First-principles data

Calculations on the reaction Si-O + NH3 → Si-NH2 + H-O of one molecule with one Si-O bond in Hf<sub>2</sub>Si<sub>2</sub>O<sub>5</sub>N<sub>2</sub> (amorphous) (at one 1.59 Å bond picked as typical, with the attacked Si bonded to 4 O, and the leaving O to 1 Si and 1 Hf at an angle of 129° to the bond) with r²SCAN on r²SCAN+rVV10 geometries (remark: barely checked against measurements; a learned potential made the glass; other bonds change too; probably about 0.2 eV too low, to judge by coupled cluster on molecules; the search is unsure in glasses with a metal; the highest of 2 saddles; includes the molecule's move from another atom, where it may react more easily; a higher saddle may lie on the way) yield an activation barrier (from the molecule's lowest state beside the bond) of 1.67 eV.
Calculations on the etch step COF2(g) → COF (on 1 As) + F (on 1 In) (COF2 breaking its C-F bond) on clean InAs(110) (1.57 nm² cell) with HSE06-D3(BJ)//r²SCAN+rVV10 (remark: not checked against measurements; a higher saddle may lie on the way; the path starts from an adduct; the saddle covers only a later part of the step) yield an activation barrier (from the adsorbed state) of 0.67 eV, a transition-state energy (relative to the separated reactants) of 0.23 eV and an overall barrier (largest rise from any state to a later one) of 0.67 eV.
With rev-vdW-DF2//r²SCAN+rVV10, we obtain for the reaction ZnEt2 → ZnEt* + Et* (dissociative adsorption) on clean InP(110) (1.47 nm² cell) (remark: r2SCAN+rVV10 missed its lab check on barriers) an activation barrier (from the adsorbed state) of 0.25 eV, a transition-state energy (relative to the separated reactants) of -0.56 eV, a reverse barrier of 0.67 eV and an overall barrier (largest rise from any state to a later one) of 0.25 eV.
With HSE06-D3(BJ)//r²SCAN+rVV10 with a ωB97M-V cluster correction, we obtain for the reaction N-H* + SiCl4 → N-SiCl3* + HCl (first ligand exchange) on low-cristobalite SiO<sub>2</sub>(101) carrying 4.9 NH<sub>2</sub> per 100 Å² (1.63 nm² cell) (remark: r2SCAN+rVV10 missed its lab check on barriers; the surface is metastable, as it has a lower form) an activation barrier (largest rise from a minimum to a saddle) of 0.31 eV, a transition-state energy (relative to the separated reactants) of -0.17 eV and a reverse barrier (largest rise from a minimum to a saddle) of 0.24 eV.
With HSE06-D3(BJ)//r²SCAN+rVV10 with a CCSD(T) cluster correction, we obtain for the etch step (*N)2Si(OH)2 + H2O(g) → (*N)Si(OH)3 + *NH (H2O breaking the Si-N back bond; once the site has reacted with 1 H2O) on β-Si<sub>3</sub>N<sub>4</sub>(10-10) surface with 4.5 NH<sub>2</sub> groups and 4.5 NH groups per nm² (1.32 nm² cell) (remark: r2SCAN+rVV10 missed its lab check on barriers; a lower path may exist) an activation barrier (from the adsorbed state) of 2.50 eV, a transition-state energy (relative to the separated reactants) of 1.90 eV and a reverse barrier of 2.07 eV.
With rev-vdW-DF2//r²SCAN+rVV10, we obtain for the ligand transfer F* + Zn(C2H5)2 → C2H5* + ZnF(C2H5), which hands C2H5 to a top Li atom (originally bonded to 5 F) on LiF(100) (1.18 nm² cell) (remark: r2SCAN+rVV10 missed its lab check on barriers; no saddle was found) an activation barrier (from the adsorbed state) of 2.85 eV.
With rev-vdW-DF2//r²SCAN+rVV10, we obtain for the reaction O-H* + Ti(OiPr)4 → O-Ti(OiPr)3* + iPrOH (first ligand exchange) on wurtzite-phase ZnO(0001) ALD starting surface with 5.6 bridging hydroxyls (OH) per nm² (1.08 nm² cell) (remark: r2SCAN+rVV10 missed its lab check on barriers; crowded by its periodic images; the polar slab has an unscreened field) an activation barrier (from the adsorbed state) of 0.72 eV, a transition-state energy (relative to the separated reactants) of -1.43 eV and a reverse barrier (from the adsorbed products) of 0.19 eV.
Calculations on the etch step (*Si)2SiI2 + HI(g) → (*Si)SiI3 + *SiH (HI breaking the Si-Si back bond; once the site has reacted with 1 HI) on Si(111), with one H on each top Si atom (1.15 nm² cell) with RPBE//r²SCAN+rVV10 (remark: r2SCAN+rVV10 missed its lab check on barriers; a higher saddle may lie on the way; other bonds change too) yield an activation barrier (from the adsorbed state) of 2.00 eV, a transition-state energy (relative to the separated reactants) of 2.05 eV, a reverse barrier (from an intermediate) of 1.04 eV and an overall barrier (largest rise from any state to a later one) of 2.05 eV.
Calculations on the reaction GeH4(g) → GeH3* + H* (dissociative adsorption; GeH3 goes to the In atom and H to the N atom) at two bonded surface atoms (bare In and bare N) on bare InN(10-10) surface (1.61 nm² cell) with HSE06-D3(BJ)//r²SCAN+rVV10 (remark: r2SCAN+rVV10 missed its lab check on barriers; the saddle may be that of another motion) yield an activation barrier (from an intermediate) of 1.35 eV, a transition-state energy (relative to the separated reactants) of -0.37 eV and a reverse barrier of 2.42 eV.
With RPBE//r²SCAN+rVV10, we obtain for the etch step (*Ge)GeF3 + H2O(g) → *GeH + GeF3(OH)(g) (H2O breaking the last Ge-Ge back bond; once the site has reacted with 2 F2) on Ge(111), with one F on each top Ge atom (1.25 nm² cell) (remark: r2SCAN+rVV10 missed its lab check on barriers; a higher saddle may lie on the way; an adsorbed atom starts beneath the surface; other bonds change too) an activation barrier (from the adsorbed state) of 0.49 eV, a transition-state energy (relative to the separated reactants) of 0.45 eV and an overall barrier (largest rise from any state to a later one, desorption included) of 0.49 eV.
Calculations on the reaction La-O + H2O → La-OH + H-O of one molecule with one La-O bond in amorphous La2O3 (at one 2.45 Å bond picked for a low transition state, with the attacked La bonded to 6 O, and the leaving O to 4 La at angles of 91°, 102° and 152° to the bond) with rev-vdW-DF2 on r²SCAN+rVV10 geometries (remark: barely checked against measurements; a learned potential made the glass; other bonds change too; probably about 0.2 eV too low, to judge by coupled cluster on molecules; the search is unsure in glasses with a metal; next to no barrier is left with zero-point energy; the attacked bond doesn't fully break) yield an activation barrier (from the molecule's lowest state beside the bond) of 0.04 eV.
With RPBE//r²SCAN+rVV10, we obtain for the reaction N2(g) → N2* (addition to dangling bonds; one N atom bonds to each site) at the two atoms of one dimer (bare Si and bare Si) on otherwise H-covered 3C-SiC(001)-2×1 (1.52 nm² cell) (remark: r2SCAN+rVV10 missed its lab check on barriers; no saddle was found) an activation barrier (from the adsorbed state) of 0.71 eV and an overall barrier (largest rise from any state to a later one) of 0.90 eV.
With ωB97M-V//r²SCAN+rVV10, we obtain for the reaction H* + H* → H2(g) (recombinative desorption) at two bonded surface atoms (Ga-H and As-H) on otherwise clean GaAs(110), strained by −3.0% in its plane (1.27 nm² cell) (remark: r2SCAN+rVV10 missed its lab check on barriers; a higher saddle may lie on the way) an activation barrier of 1.60 eV and a reverse barrier (from the adsorbed products) of 1.52 eV.
Calculations on the reaction O-H* + [Cu(iPr-amd)]2 → O-Cu2(iPr-amd)* + HiPr-amd (first ligand exchange; iPr-amd = N,N'-diisopropylacetamidinato) on hydroxyl-terminated α-Al<sub>2</sub>O<sub>3</sub>(0001), 15.3 bridging OH per nm² (1.37 nm² cell) with RPBE//r²SCAN+rVV10 (remark: r2SCAN+rVV10 missed its lab check on barriers) yield an activation barrier (from the adsorbed state) of 1.96 eV, a transition-state energy (relative to the separated reactants) of 3.25 eV, a reverse barrier (from the adsorbed products) of 0.61 eV and an overall barrier (largest rise from any state to a later one, desorption included) of 3.25 eV.
Calculations on the ligand transfer F* + HCOOH → HCOO* + HF, which hands HCOO to a top La atom (originally bonded to 9 F) on LaF<sub>3</sub>(0001) slab (1.33 nm² cell) with RPBE//r²SCAN+rVV10 (remark: r2SCAN+rVV10 missed its lab check on barriers; a lower path may exist; the saddle may be that of another motion) yield an activation barrier (from the adsorbed state) of 0.76 eV, a transition-state energy (relative to the separated reactants) of 0.40 eV, a reverse barrier (from the adsorbed products) of 0.41 eV and an overall barrier (largest rise from any state to a later one, desorption included) of 0.77 eV.
Calculations on the etch step (*Ge)(*Si)GeCl2 + H(g) → (*Si)GeHCl2 + *Ge• (H• breaking the Ge-Ge back bond; once the site has reacted with 1 Cl2) on Si0.5Ge0.5(100)-(2×1), with one Cl on each dimer atom (at a site with one Ge that starts bonded to Cl at 2.18, Cl at 2.27, Si at 2.44 and Ge at 2.52 Å, whose 2.52 Å bond breaks, 1.22 nm² cell) with HSE06-D3(BJ)//r²SCAN+rVV10 (remark: this method missed its lab check on barriers; includes the strain of a crowded layer; its electronic state is in doubt; one random arrangement of the alloy; other bonds change too; semilocal DFT tends to lower or remove radicals' barriers; the saddle may be that of another motion) yield an activation barrier (from an intermediate) of 0.28 eV, a transition-state energy (relative to the separated reactants) of 0.09 eV, a reverse barrier of 1.86 eV and an overall barrier (largest rise from any state to a later one) of 0.28 eV.